DFT results

According to r²SCAN+rVV10, one In atom adsorbed on F-covered TiN(111) (1 ML F at the positions of the next N plane) (remark: an idealized termination) has a shortest distance to an F atom at the most stable adsorption site of 2.46 angstrom, a h_ad at the global-minimum site (zero at the clean surface's outermost atom) of 1.97 angstrom, an atoms-in-molecules (AIM) charge at the lowest-energy site of 0.88 e and an unsigned Hirshfeld spin moment of the adatom in its ground-state adsorption site of 0.00 μB.